Computed values

Formula	Case	Theory	Remark	Result
α-cristobalite SiO2(101) with 4.9 single silanols per nm²	ordered monolayer of the silanetriol C12H12O3Si (O-H* + R-Si(OH)3 → O-Si(OH)2R* + H2O, R = biphenyl-4-yl)	optB88-vdW on rev-vdW-DF2 geometries	not checked against measurements; the silanes aren't cross-linked; a small difference, which magnifies errors; at one density or more, includes a rearrangement of the surface	reaction energy per additional molecule as coverage goes from 2.45 to 4.90 nm⁻² (negative if favourable) -1.2 eV
monoclinic hafnium dioxide	strontium substitutional on hafnium (Sr_Hf), net magnetization 2 μB (q = +2), 1 μB (q = +1), metastable geometry for q = +2	HISS	from an extrapolated curve; such values missed their lab check	E(q = +2, R_eq of q = +1) − E(q = +2, R_eq of q = +2) 1.38 eV; HR factor, q = +2, starting at the q = +1 geometry 45
InGaZnO4 in the amorphous phase	O atom (bonded to 1 In, 1 Ga and 2 Zn; to 2 In and 2 Zn without the defect; 1.90 Å from the defect) at an O vacancy (charge 0; the missing O was bonded to 2 In, 1 Ga and 1 Zn; nearest metals In at 1.9 Å, Zn at 2.0 Å, Ga at 2.0 Å, In at 2.1 Å and Zn at 3.3 Å)	r2SCAN	not checked against measurements; a learned potential made the glass; with the core hole its sign may differ	O 1s XPS binding energy shift (initial-state approximation) referenced to the mean of all O sites in the defect-free film 0.13 eV; defect-induced initial-state shift in the O 1s binding energy of the same atom 0.20 eV
reaction Ru(acac)2(CO)* → Ru(acac)(CO)* + acac* on Ru(0001)	acac: acetylacetonate	RPBE//rev-vdW-DF2	this method puts whole depositions too far uphill	energy of reaction with all species adsorbed separately -1.04 eV
H/Si(110) surface, H-covered everywhere but the reaction site	reaction AlCl3(g) → AlCl2* + Cl* (dissociative adsorption) at two bonded surface atoms (bare Si and bare Si), surface cell area 1.25 nm²	transition-state theory on r2SCAN+rVV10	this method missed its lab check on barriers; a higher saddle may lie on the way; the saddle covers only a later part of the step	log10 k (s⁻¹) for barrier crossing from the initial state of the path, 1000 °C 12.5